At the PBE0-D3(BJ)/SMD//B3LYP-D4 level, the aqueous oxidation of the Si-H bond of Si(GeH3)3-H (a cluster model of SiGe) by H2O2 (3 further explicit waters, etchant at 1 mol/L, multistep oxidation) (remark: this method missed its lab check; in ωB97M-V/SMD it lies below a neighboring minimum, so is no barrier from that side) shows a Gibbs energy of the first transition state relative to the separated reactants (Si-O forms and 2 H transfers, 25 °C) of 96.3 kJ/mol. At the rev-vdW-DF2 level, a 1,3-cyclohexadiene overlayer on rhodium(111) (1.57 nm² cell, chd: 1,3-cyclohexadiene) (remark: at best metastable in rev-vdW-DF2; a forced packing, past saturation) shows a work function (4.5 per nm²) of 3.70 eV and a mean Bader charge per adsorbate (4.5 per nm²) of -0.24 e. According to RPBE//rev-vdW-DF2, the reaction Ir(acac)3* → Ir(CH3C(O)CC(CH3)O)(acac)2* + H* on Ir(211) (acac: acetylacetonate) has an activation barrier from the adsorbed reactant of 1.73 eV and an energy of the transition state relative to the gas-phase reactant of 1.39 eV. At the ωB97X-D3(BJ) level, the gas-phase abstraction GeCl2 + SiH3 → GeCl + SiH3Cl shows a Si-Cl distance (new bond in the second product) of 2.05 Å, a Si-Cl Mayer bond order (new bond in the second product) of 1.13 and a Hirshfeld charge on the Si in the second product of 0.34 e. According to ωB97M-V//ωB97X-D3(BJ), the gas-phase dissociation Zr(NEtMe)4 → Zr(NEtMe)3 + NEtMe (remark: not checked against measurements) has a bond dissociation energy at 0 K of 3.85 eV. At the HSE06 hybrid DFT level, regular Ga–O bond near the interface between amorphous In₃GaZn₂O₈ and amorphous Al₂O₃ on top of it (0.4 Å into the amorphous Al2O3 from interface 1, total charge 0, reaction: Ga-O + H2O → Ga-OH + H-O) (remark: one path at one site in one model; the end is hardly a minimum; the products have a lower arrangement; not checked against measurements) shows a reverse barrier of 0.02 eV and a reaction energy (final less initial state) of 0.84 eV. At the PBE0-D3(BJ)//ωB97X-D3(BJ) level, the gas-phase reaction MoF6 + Si(CH3)(OSiH3)3 → Mo(CH3)F5 + SiF(OSiH3)3 (second reactant: a molecular model of a methyl; surface modeled: a low-k organosilicate) (remark: not checked against measurements) shows a reaction enthalpy at 298 K of -17.8 kJ/mol. According to HSE06-D3(BJ)//r²SCAN+rVV10, the reaction Hf(NH2)* + F* + NH3(g) → Hf(NH2)2* + HF(g) at a top Hf atom (originally bonded to already come out onto the surface, 6.3 Å from its site, and has 6 F) on fluorinated monoclinic HfO2(-111), with 18.3 F per nm² (in a rebuilt form of the surface, 1.31 nm² cell) (remark: not checked against measurements; the surface has many rebuilt forms, and lower ones may exist; the surface is metastable, as it has a lower form) has a reaction energy of the ligand's uptake of 0.71 eV. At the TASK on r²SCAN+rVV10 geometries level, a shorted capacitor of wurtzite AlN (0001) between Hf(0001) electrodes (8 cation planes thick, hcp Hf strained to fit the film, single domain) (remark: not checked against measurements; an interface reacted) shows an out-of-plane electric field in the film (negative if it opposes the polarization) of 2.5 MV/cm. According to r2SCAN meta-GGA, Si vacancy migration in titanium silicon carbide (Ti₃SiC₂) (P6₃/mmc) (self-diffusion) (remark: this method missed its lab check; diffusion in real samples may be far faster) has an activation energy of diffusion with equilibrium vacancies (against bulk Si) of 2.67 eV. At the r²SCAN-D4/SMD//B3LYP-D4 with 12 explicit outer waters level, the reaction [In(H₂O)₆]³⁺ + C₂H₃N₄⁻ ⇌ [In(C₂H₄N₄)(OH)(H₂O)₄]²⁺ + H₂O in aqueous solution (ligand, in any protonation state: 3-amino-1,2,4-triazole) (remark: the same calculation in ωB97M-V/SMD missed its lab check; the method's mean absolute error on like measurements is 1.9 log units) shows a log10 of the binding constant at 25 °C of 11.7. According to GGA-PBEsol, strontium-doped tetragonal HfO₂ (space group P42/nmc) with Sr on 3.12% of its cation sites and compensating vacancies on 1.56% of its O sites (epitaxially strained to the (111) plane of the polar phase at +2% biaxial strain, in its own lowest-energy orientation, single Hf₃₁SrO₆₃ SQS) (remark: not checked against measurements; the tetragonal cell is distorted, and is tetragonal only on average) has a shortest edge of the pseudocubic cell of 5.083 Å, a middle edge of the pseudocubic cell of 5.099 Å and a longest edge of the pseudocubic cell of 5.212 Å. At the r²SCAN+rVV10 level, polar orthorhombic (Pca21) Hf0.5Zr0.5O2 with Mg on 3.12% of the cation sites and compensating vacancies on 1.56% of the O sites ((111) film at -3% biaxial strain, one quasi-random Zr16Hf15MgO63 cell, lowest unconstrained path found for polarization reversal in 32 formula units) shows a volume per cation site (at the transition state) of 32.80 Å³ and a theoretical band gap (at the transition state) of 4.20 eV. At the GGA-PBEsol level, the band of the Si-N stretch of NH2 bonded to Si (mixed with the motion of the slab's own bonds; 2 modes per cell) at the reacting site before the step N-H* + HfCl4 → N-HfCl3* + HCl on dimerized Si(100)-(2×1) slab with one Si–NH₂ and one Si–H bond per dimer (all Si–NH₂ on the same side of the row) (1.2 nm² surface cell) shows a mean length of the stretching bonds of 1.751 Å. According to LAK + Boltzmann transport with a constant relaxation time, LaPtGa (Pnma) (r2SCAN structure, axes b < a < c) (remark: the same calculation in r2SCAN missed its lab check on Hall coefficients for a constant mean free path; the mean Hall coefficient's sign depends on the scattering that is assumed) has an ordinary weak-field Hall coefficient at 295 K (negative if electron-like) (field along a) of 5.05 ×10⁻¹⁰ m³/C, an ordinary weak-field Hall coefficient at 295 K (negative if electron-like) (field along b) of -2.93 ×10⁻¹⁰ m³/C, an ordinary weak-field Hall coefficient at 295 K (negative if electron-like) (field along c) of 3.42 ×10⁻¹⁰ m³/C and an ordinary weak-field Hall coefficient at 295 K (negative if electron-like) (averaged over directions) of 1.85 ×10⁻¹⁰ m³/C. At the B3LYP-D4/C-PCM level, the intermediate in the aqueous oxidation of the Si-Si bond of Si(OSiH3)3-SiH3 (a cluster model of silicon under its native oxide) by peracetic acid (3 further explicit waters, etchant at 1 mol/L, multistep oxidation; at this point: adduct) shows a Si-Si distance (bond to the leaving group) of 2.366 Å.